[LDA] dinickel silicide (Ni₂Si) [Fm3̄m]: E_f = -0.5 eV atom⁻¹ [observed: Ni2Si (anti-PbCl2 type, low-temperature form, Pnma): formation enthalpy = -132 kJ/mol (298 K)]
[PBE] rutile WO2 [P42/mnm] (remark: doubtful: it includes the strain energy of another functional's geometry): E_f = -1.9 eV atom⁻¹ [observed: WO2 (P21/c): formation enthalpy = -589.5 kJ/mol (298.15 K)]
[SevenNet-l3i5 (machine-learned potential)] TaInSn₂O₆ [P4/mmm]: E_f = -1.7 eV atom⁻¹
[r2SCAN+rVV10] PbSi₃C₃Sn [P3m1] (remark: doubtful: it includes the strain energy of another functional's geometry): E_f = 0.4 eV atom⁻¹
[PBE] Zn₄SSe₂Te [Aem2]: E_f = -0.6 eV atom⁻¹
[PBEsol] delafossite CuTaN2 [R-3m] (remark: doubtful: it includes the strain energy of another functional's geometry): E_f = -0.8 eV atom⁻¹
[SevenNet-0 (machine-learned potential)] HgSbTe2 [P-6m2]: E_f = -0.1 eV atom⁻¹
[LDA] TiHfPb₂O₆ [Pmm2]: E_f = -2.8 eV atom⁻¹
[rSCAN] Ge₃As₄ [P6₃] (remark: doubtful: it includes the strain energy of another functional's geometry): E_f = 0.2 eV atom⁻¹
[PBEsol] W2CGe [R-3m]: E_f = 0.1 eV atom⁻¹
[PBEsol] ordered W₀.₇₅Mo₀.₂₅ [Pm3̄m]: E_f = 0.5 eV atom⁻¹
[PBE+D3(BJ)] Zr₂W₂S₅Se₃ [P3m1]: E_f = -1.0 eV atom⁻¹
[BLYP] NiPdGe₂ [Pmn2₁] (remark: doubtful: it includes the strain energy of another functional's geometry): E_f = -0.2 eV atom⁻¹
[PBE+U] NiLu₃O₆ [Cmc2₁]: E_f = -3.3 eV atom⁻¹
[SevenNet-l3i5 (machine-learned potential)] CoLiAs [P4/nmm]: E_f = -0.5 eV atom⁻¹
[PBE] Sn2CSi [P3m1]: E_f = 0.7 eV atom⁻¹
[PBE+D2] zinc silicon nitride (ZnSiN₂) [P3m1]: E_f = -0.6 eV atom⁻¹
[PBEsol] PtHfTe₄ [P2/m] (remark: doubtful: it includes the strain energy of another functional's geometry): E_f = -0.5 eV atom⁻¹
[PBE] Al₂BiLaO₆ [R32]: E_f = -2.8 eV atom⁻¹
[PET-OMAD-S (machine-learned potential)] ZnGeN2 [P-6m2]: E_f = 0.2 eV atom⁻¹
[PBEsol] C14 Fe₂Hf [P6₃/mmc]: E_f = -0.4 eV atom⁻¹
[PBE] VMg₄N₄ [P4̄3m] (remark: doubtful: it includes the strain energy of another functional's geometry): E_f = -0.3 eV atom⁻¹
[revPBE] Ag₃Pt [P2/m] (remark: doubtful: it includes the strain energy of another functional's geometry): E_f = 0.0 eV atom⁻¹
[PET-OMat-S (machine-learned potential)] CrWNb₂N₂ [P4mm]: E_f = -0.7 eV atom⁻¹
[PBEsol] Cd4Hg4Te7Se [P3m1]: E_f = -0.3 eV atom⁻¹
[LDA] Al₃B₃N₄Sb₂ [Cm]: E_f = -0.5 eV atom⁻¹
[WC] In₆P₅As [C222]: E_f = -0.2 eV atom⁻¹
[vdW-DF-cx] NbTaK₂O₆ [Fm3̄m] (remark: doubtful: it includes the strain energy of another functional's geometry): E_f = -2.7 eV atom⁻¹
[r²SCAN] Ba2NaReO6 [Fm-3m]: E_f = -2.5 eV atom⁻¹
[PET-OMat-S (machine-learned potential)] AlZn₂Pt₃ [P4/mmm]: E_f = -0.7 eV atom⁻¹
[PW91] Ga₂Sc₃Y₂N₇ [Imm2] (remark: doubtful: it includes the strain energy of another functional's geometry): E_f = -1.3 eV atom⁻¹
[MACE-MPA-0 (machine-learned potential)] Ni₃Au₂Sb₂ [Cm]: E_f = -0.1 eV atom⁻¹